DFT results

OFR2 predicts that Cu₂AlGaTe₄ (C2) (remark: doubtful: it includes the strain energy of another functional's geometry) has an energy of mixing from CuGaTe2 and CuAlTe2 in the I-42d structure of 0.708 meV/atom.